DFT results

a bilayer of α-In2Se3-type In2S3 (fourfold side up) on α-In2Se3-type In2S3 (fourfold side down) in AbBcA BaCcB stacking, sites lettered from the bottom, anions in capitals, doped by two symmetric gates, carriers at 300 K, atoms held fixed, steps are vacuum above minus below, each extrapolated to the plane midway between the outermost atoms; DFT (LDA) (remark: the same calculation in r2SCAN+rVV10 missed its lab check); potential step at an electron density of 3×10¹³ cm⁻²: 11.4 mV
RuAl in Pm-3m, Li migration by the vacancy mechanism, on Al's site, paired with a vacancy of Al; DFT-r2SCAN (remark: not checked against measurements; a structure wasn't relaxed in its final electronic state; the vacancy wasn't relaxed in its final electronic state); solute–vacancy binding enthalpy at 0 K (positive when the pair is bound): 0.29 eV
bond scission of adsorbed C2H5 that gives C2H4* and H* on cobalt (0001); optB88-vdW//rev-vdW-DF2 (remark: the same calculation in rev-vdW-DF2 missed its lab check); energy barrier for the surface reaction from the adsorbed initial state: 0.23 eV
gaseous BaH2, name: barium dihydride; ωB97X-D3(BJ); r(Ba-H) (center to ligand): 2.276 Å; H-Ba-H bond angle: 118 degrees
protolytic elimination of HF from InF3 + HCOOH to form In(HCOO)F2 in the gas phase; ωB97M-V//ωB97X-D3(BJ); Eckart tunnelling correction κ for the highest-energy TS at 100 °C: 1; Eckart tunnelling correction κ for the highest-energy TS at 200 °C: 1; Eckart tunnelling correction κ for the highest-energy TS at 300 °C: 1; Eckart tunnelling correction κ for the highest-energy TS at 400 °C: 1
a single Co adatom on Ru(0001) with Si in a quarter of its top layer; r²SCAN+rVV10 (remark: not checked against measurements; the slab's magnetism may be an artefact; the added element's arrangement is assumed); surface migration energy by the hopping mechanism, easiest direction: 0.288 eV; E_exch, barrier for swapping with a top-layer atom: 0.907 eV
hexagonal SiC (silicon carbide) in P6_3mc, No. 186, (4,1) stacking fault on (0001), 4H polytype, Zhdanov numbers counted towards the Si face; PBEsol on r²SCAN geometries; electron potential-energy step across the fault, towards the cation face: -0.064 eV
wurtzite GaN with 16.7% Y on the cation sublattice, (0001) film at +1% biaxial strain, one quasi-random Ga40Y8N48 cell, single domain; r²SCAN+rVV10 (remark: not checked against measurements); e33: 1.56 C m⁻²; e31: -0.52 C m⁻²; e15: -0.29 C m⁻²; piezoelectric modulus e31,f of a laterally clamped film: -1.16 C m⁻²